DFT results

We ran PBE0-D3(BJ)//ωB97X-D3(BJ) on the gas-phase dissociative ionization e⁻ + Hf(SiH3)(OMe)3 → Hf(SiH3)(OMe)2⁺ + OCH3 + 2 e⁻ (remark: not checked against measurements) and found that its thermochemical threshold at 0 K is 11.27 eV. When the reaction CoHCl(g) + e⁻ → CoH⁺(g) + Cl⁻(g) + e⁻ is calculated with CCSD(T)//ωB97X-D3(BJ) (remark: not checked against measurements), the thermochemical threshold at 0 K is 8.49 eV. We ran PBE0-D3(BJ)//ωB97X-D3(BJ) on the gas-phase dissociative electron attachment e⁻ + GaMe2(OCH2CF3) → GaMe2⁻ + OCH2CF3 (remark: not checked against measurements) and found that its thermochemical threshold at 0 K is 3.21 eV. We ran B2GP-PLYP-D3(BJ)//ωB97X-D3(BJ) on the gas-phase dissociative ionization e⁻ + BCl2(NEt2) → BCl2⁺ + NEt2 + 2 e⁻ (remark: not checked against measurements) and found that its thermochemical threshold at 0 K is 12.65 eV. We ran ωB97M-V//ωB97X-D3(BJ) on the F-loss channel forming Ge(OH)⁻ in DEA to gaseous GeF(OH) (remark: not checked against measurements) and found that its thermochemical threshold at 0 K is 5.14 eV. We ran r²SCAN-D4//ωB97X-D3(BJ) on electron-induced dipolar dissociation (DD) of an isolated PH molecule into P⁺ and H⁻ (remark: not checked against measurements) and found that its thermochemical threshold at 0 K is 13.04 eV. We ran PBE0-D3(BJ)//ωB97X-D3(BJ) on the gas-phase dissociative electron attachment e⁻ + Ir(allyl)(CO)3 → Ir(CO)3 + allyl⁻ (remark: not checked against measurements) and found that its thermochemical threshold at 0 K is 2.39 eV. We ran PBE0-D3(BJ)//ωB97X-D3(BJ) on the gas-phase dissociative electron attachment e⁻ + Sn(dmamp) → Sn + dmamp⁻ (dmamp: 1-dimethylamino-2-methyl-2-propoxo) (remark: not checked against measurements; an atom's spin-orbit lowering may be too small) and found that its thermochemical threshold at 0 K is 1.84 eV. We ran B2GP-PLYP-D3(BJ)//ωB97X-D3(BJ) on the gas-phase dissociative ionization e⁻ + disilazane → SiH3NH + SiH3⁺ + 2 e⁻ (remark: not checked against measurements) and found that its thermochemical threshold at 0 K is 12.65 eV. We ran PBE0-D3(BJ)//ωB97X-D3(BJ) on the gas-phase dissociative ionization e⁻ + Ta(OMe) → Ta⁺ + OCH3 + 2 e⁻ (remark: not checked against measurements; an atom's spin-orbit lowering may be too small) and found that its thermochemical threshold at 0 K is 11.66 eV. When the ionizing collision of an electron with a free GaCl2(OH2) molecule producing GaCl(OH2) + Cl⁺ + 2e is calculated with B2GP-PLYP-D3(BJ)//ωB97X-D3(BJ) (remark: not checked against measurements), the thermochemical threshold at 0 K is 15.18 eV. We ran B2GP-PLYP-D3(BJ)//ωB97X-D3(BJ) on the gas-phase dissociative electron attachment e⁻ + NbO(OMe) → Nb(OMe) + O⁻ (remark: not checked against measurements) and found that its thermochemical threshold at 0 K is 6.36 eV. We ran r²SCAN-D4//ωB97X-D3(BJ) on the gas-phase dissociative electron attachment e⁻ + i-C3F7 → CF3CF + CF3⁻ (parent molecule: heptafluoroisopropyl radical) (remark: not checked against measurements) and found that its thermochemical threshold at 0 K is 2.41 eV. When the gas-phase ion-pair formation e⁻ + MgH(vinyl) → MgH⁺ + C2H3⁻ + e⁻ is calculated with ωB97M-V//ωB97X-D3(BJ) (remark: not checked against measurements), the thermochemical threshold at 0 K is 9.29 eV. We ran ωB97M-V//ωB97X-D3(BJ) on the gas-phase dissociative ionization e⁻ + SnMe2(SiH3) → SnMe(SiH3) + CH3⁺ + 2 e⁻ (remark: not checked against measurements) and found that its thermochemical threshold at 0 K is 11.55 eV. We ran CCSD(T)//ωB97X-D3(BJ) on the gas-phase dissociative electron attachment e⁻ + PH2(SMe) → PH(SMe) + H⁻ (remark: not checked against measurements) and found that its thermochemical threshold at 0 K is 2.41 eV.